| crystal | symmetry | system | theory | result |
|---|---|---|---|---|
| tetragonal KMnSe₂ (potassium manganese selenide) | I-4m2 | keeping the KMnTe₂ lattice | PBEsol+SOC | density of states within about 0.2 eV of the Fermi level 0.499 states/eV per atom; largest spin moment on one atom 3.731 μB; largest orbital moment on one atom, in size 0.048 μB |
| rhombohedral CdGeIn₄O₈ | R3m | - | SevenNet-l3i5 (machine-learned potential) | elastic constant C44 28.12 GPa; Poisson's ratio (Hill average) 0.358; longitudinal speed of sound in a polycrystal 4.952 km/s; transverse speed of sound in a polycrystal 2.326 km/s; elastic Debye temperature 319.9 K |
| Ti2SnN | R-3m | - | GGA-PBEsol | volume 14.3 Å³ per atom |
| trigonal MoAlGe (molybdenum aluminum germanide) | P3₂12 | - | GGA-PBEsol | lowest optical phonon at the zone centre (negative if imaginary) 95.33 cm⁻¹ |
| monoclinic Hf₃SnO₈ (hafnium tin oxide) | P2 | - | GW (G0W0@HSE06) | calculated smallest direct gap 6.273 eV |
| CdAlGaSe3Te | P1 | +3% biaxial strain in the (100) plane | r2SCAN+SOC | calculated band gap 1.87 eV |
| TiRhP | P-62m | - | MACE-MPA-0 (machine-learned potential) | shear modulus (Hill average) 73.78 GPa; Young's modulus (Hill average) 194.1 GPa; elastic constant C11 252.2 GPa; elastic constant C12 107.2 GPa; elastic constant C13 142.7 GPa; elastic constant C33 303.8 GPa |
| monoclinic NaLi₃Sr₂S₄ (sodium lithium strontium sulfide) | Cm | - | r²SCAN | formation energy -1.83 eV per atom |
| orthorhombic CaAgCuSi₂ (calcium silver copper silicide) | F222 | - | HSE | volume 17.8 Å³ per atom |
| tetragonal KNi₂Se₂ (potassium nickel selenide) | I4/mmm | at p = 12 GPa | GGA-PBEsol | resistivity times mean free path, ρλ (along c) 22.26 10⁻¹⁶ Ω m² |
| tetragonal intermetallic TaPd₂Al | P4/mmm | - | HISS+SOC | volume 15.0 Å³ per atom |
| tetragonal intermetallic CaLiSn | I4/mmm | - | GGA-PBEsol | volume 25.3 Å³ per atom |